According to PBEsol, niobium-site bismuth in TaNb$_2$N$_3$ (P$\bar{6}$m2, #187) (doped at 1 in 8, biaxially strained by +1.5% in the (0001) plane) has a substitution energy E$_{sub}$ of 6.65 eV. At the LDA level, germanium-site aluminum (site 3 of 7) in Ge$_7$Si (R3m, #160) (1 in every 28 substituted) (remark: doubtful: it includes the strain energy of another functional's geometry) shows a substitution energy E$_{sub}$ of 0.33 eV. At the rev-vdW-DF2 level, selenium-site antimony (site 1 of 3) in Hf$_2$SSe$_3$ (Pm, #6) (1 in every 12 substituted) shows a substitution energy E$_{sub}$ of 2.62 eV. At the SevenNet-0+D3(BJ) (machine-learned potential) level, a substitutional silicon impurity at the indium site (Si_In) in ordered In0.5Ga0.5AlO3 (R3) (1 in 4) shows a substitution energy E$_{sub}$ of -1.95 eV. According to MACE-MPA-0 (machine-learned potential), Cd substituting for Ga in Al2InGa3Sb6 (P31m) (1 in 9) has a substitution energy E$_{sub}$ of 0.35 eV. According to PBE+D3(BJ), tantalum-site scandium in TaNbS$_3$Se (P3m1, #156) (1 in every 4 substituted) has a substitution energy E$_{sub}$ of -0.49 eV. At the LDA level, mercury-site gallium (site 2 of 3) in Cd$_3$Hg$_3$S$_5$Se (P3m1, #156) (1 in every 9 substituted) (remark: doubtful: it includes the strain energy of another functional's geometry) shows a substitution energy E$_{sub}$ of -0.43 eV. At the PBE level, Si substituting for As (site 2 of 4) in In5AlP2As4 (Pm) (1 in 8) shows a substitution energy E$_{sub}$ of 1.49 eV. According to PET-OMat-S (machine-learned potential), gallium-site silicon (site 2 of 3) in Ga$_4$AlB$_3$N$_8$ (Pmm2, #25) (1 in every 8 substituted) has a substitution energy E$_{sub}$ of -1.42 eV. According to vdW-DF-C09, Li substituting for Sn in SnSb2Se2Te2 (R3m) (1 in 4) (remark: doubtful: it includes the strain energy of another functional's geometry) has a substitution energy E$_{sub}$ of -0.67 eV. At the SevenNet-0 (machine-learned potential) level, copper-site cobalt (site 1 of 3) in AgCu$_5$Sn$_2$ (Amm2, #38) (1 in every 20 substituted) shows a substitution energy E$_{sub}$ of 0.36 eV. At the TPSS level, silicon-site cerium in beta-Si$_3$N$_4$ (P6$_3$/m, #176) (1 in every 12 substituted) (remark: doubtful: it includes the strain energy of another functional's geometry) shows a substitution energy E$_{sub}$ of 3.26 eV. At the PBE+D3(BJ) level, beryllium-site lithium in BeZnO$_2$ (P3m1, #156) (1 in every 9 substituted) (remark: doubtful: it includes the strain energy of another functional's geometry) shows a substitution energy E$_{sub}$ of 2.07 eV. According to PBE+D3(BJ), Bi substituting for Te in WHfS2Te2 (P-6m2) (1 in 8) has a substitution energy E$_{sub}$ of 0.32 eV. At the PBE level, silicon-site aluminum in GeSiO$_4$ (P$\bar{4}$2$_1$m, #113) (1 in every 4 substituted) shows a substitution energy E$_{sub}$ of 0.65 eV. At the r²SCAN+D3(BJ) level, titanium-site antimony in TiSnS$_2$Se$_2$ (P3m1, #156) (1 in every 4 substituted) shows a substitution energy E$_{sub}$ of 3.46 eV. According to revTPSS, magnesium-site tin (site 3 of 3) in MgZnO$_2$ (Pm, #6) (1 in every 6 substituted) (remark: doubtful: it includes the strain energy of another functional's geometry) has a substitution energy E$_{sub}$ of 3.77 eV. At the revPBE+D3(BJ) level, tin-site aluminum in SnSi$_3$C$_4$ (P$\bar{4}$3m, #215) (1 in every 8 substituted) (remark: doubtful: it includes the strain energy of another functional's geometry) shows a substitution energy E$_{sub}$ of -0.80 eV. At the PET-OMat-S (machine-learned potential) level, niobium-site lead (next to 2 C and 4 N) in Hf$_2$Nb$_2$CN$_3$ (Pm, #6) (1 in every 8 substituted) shows a substitution energy E$_{sub}$ of 6.07 eV. At the PET-OMAD-S (machine-learned potential) level, phosphorus-site carbon in AlGa$_3$P$_4$ (P$\bar{4}$2m, #111) (doped at 1 in 16, biaxially strained by +2.4% in the (001) plane) shows a substitution energy E$_{sub}$ of 2.60 eV. According to PET-OMat-S+D3(BJ) (machine-learned potential), S substituting for P (site 2 of 4) in Al6P4AsSb (Cm) (1 in 12) has a substitution energy E$_{sub}$ of -0.46 eV. At the r2SCAN level, oxygen-site phosphorus (next to 2 Cd and 4 Mg) in Mg$_2$CdZnO$_4$ (P4/mmm, #123) (1 in every 16 substituted) shows a substitution energy E$_{sub}$ of 7.12 eV. According to PET-OMat-S (machine-learned potential), rhenium-site tungsten (site 2 of 4) in MoRe$_2$Se$_4$ (P1, #1) (1 in every 8 substituted) has a substitution energy E$_{sub}$ of -0.22 eV. At the r2SCAN level, magnesium-site mercury (site 3 of 3) in Mg$_5$Se$_2$Te$_3$ (C2/m, #12) (1 in every 15 substituted) shows a substitution energy E$_{sub}$ of 2.62 eV. According to MACE-MPA-0 (machine-learned potential), oxygen-site chlorine in sinoite (Si$_2$N$_2$O) (1 in every 6 substituted) has a substitution energy E$_{sub}$ of 4.08 eV. At the PET-OMat-S (machine-learned potential) level, niobium-site molybdenum in Tl$_3$NbSe$_4$ (I$\bar{4}$3m, #217) (1 in every 4 substituted) shows a substitution energy E$_{sub}$ of 1.45 eV. According to r2SCAN, beryllium-site nickel in antifluorite Be$_2$B (1 in every 32 substituted) (remark: doubtful: it includes the strain energy of another functional's geometry) has a substitution energy E$_{sub}$ of -0.38 eV. According to PBE, C substituting for N (next to 3 Si) in Ge3Si3N8 (R3) (1 in 16) (remark: doubtful: it includes the strain energy of another functional's geometry) has a substitution energy E$_{sub}$ of 2.46 eV. At the PBE level, tungsten-site scandium in WMoSe$_4$ (P$\bar{6}$m2, #187) (1 in every 4 substituted) (remark: doubtful: it includes the strain energy of another functional's geometry) shows a substitution energy E$_{sub}$ of -0.47 eV. At the PBEsol level, aluminum-site tin (10-fold site) in RuCuAl$_4$ (R$\bar{3}$m, #166) (1 in every 16 substituted) shows a substitution energy E$_{sub}$ of 0.42 eV. At the PBEsol level, Al substituting for Sn in SnGe9 (R3m) (1 in 4) shows a substitution energy E$_{sub}$ of -0.17 eV. At the PBE level, titanium-site zinc in B2 CoTi (1 in every 16 substituted) (remark: doubtful) shows a substitution energy E$_{sub}$ of -0.44 eV.